Calculated properties

## Ga2Al5As2Sb5 (R3m, no. 160), neutral arsenic-on-gallium antisite (next to 4 Sb), periodic cell with 42 atoms
r²SCAN results
theoretical E_gap (HOMO-LUMO): 0.160 eV

## Al2NP (Pmn21), neutral H interstitial, 32-atom cell
HSE06 results
theoretical E_gap (HOMO-LUMO): 0.000 eV

## ZrVO4 (P2/c, no. 13), neutral hydrogen interstitial defect, periodic cell with 24 atoms
HSE06 results
theoretical E_gap (HOMO-LUMO): 1.752 eV
total spin moment ms of the cell: 5 μ_B
maximum spin magnetic moment on a single atom: 1.815 μ_B

## Cu2ZnSiSe4 (copper zinc silicon selenide) (Pmn21, no. 31), boron on the zinc site, 1 out of 4
PBEsol+D3 results
theoretical E_gap (HOMO-LUMO): 0.000 eV

## Ga2Al3N5 (I-4m2, no. 119), neutral gallium vacancy defect, periodic cell with 50 atoms
LC-ωPBE results
theoretical E_gap (HOMO-LUMO): 5.328 eV
total spin moment ms of the cell: 3 μ_B
maximum spin magnetic moment on a single atom: 0.676 μ_B

## In8Ga4B4As15N (Cm, no. 8)
B3LYP results
theoretical E_gap (HOMO-LUMO): 0.123 eV

## Cd5Hg3Te8 (P-4), In substituting for Cd (site 2 of 4), 1 in 10
PBEsol results
theoretical E_gap (HOMO-LUMO): 0.000 eV

## Ga5Al2As5Sb2 (Cm, no. 8)
LDA results
theoretical E_gap (HOMO-LUMO): 0.000 eV

## YSc4AlN6 (P3m1, no. 156)
OFR2 results
theoretical E_gap (HOMO-LUMO): 0.196 eV

## MgCd5Se4Te2 (P3m1, no. 156), chlorine on the selenium site (site 3 of 4), 1 out of 12
HSE06 results
theoretical E_gap (HOMO-LUMO): 0.000 eV

## Cu2InGaSe4 (I-42m, no. 121), germanium on the gallium site, 1 out of 4
AM05 results
theoretical E_gap (HOMO-LUMO): 0.000 eV

## Ba2LaTaO6 (R-3, no. 148), chromium on the tantalum site, 1 out of 4
DSH results
theoretical E_gap (HOMO-LUMO): 2.906 eV
total spin moment ms of the cell: 1 μ_B
maximum spin magnetic moment on a single atom: 1.357 μ_B